Simulation summary

1. vapor-phase conversion of CuI and BCl3 into CuCl and BCl2I by exchange of ligands: ωB97X-D3(BJ) distance between the newly bonded Cu and Cl atoms in the first product 2.08 Å, MBO(Cu–Cl) for the new bond in the first product 0.94, Hirshfeld charge q(Cu) in the first product 0.42 e, new B–I bond length in the second product 2.11 Å, B–I Mayer bond order in the second product (new bond) 1.32, Hirshfeld charge of the boron atom in the second product 0.11 e
2. gas-phase ligand exchange Cu(iPr-amd) + SiCl4 → CuCl + SiCl3N(C(CH3)(NCH(CH3)2))(CH(CH3)2), iPr-amd: N,N'-diisopropylacetamidinate: ωB97X-D3(BJ) distance between the newly bonded Cu and Cl atoms in the first product 2.08 Å, MBO(Cu–Cl) for the new bond in the first product 0.94, Hirshfeld charge q(Cu) in the first product 0.42 e, new Si–N bond length in the second product 1.79 Å, Si–N Mayer bond order in the second product (new bond) 1.63, Hirshfeld charge of the silicon atom in the second product 0.36 e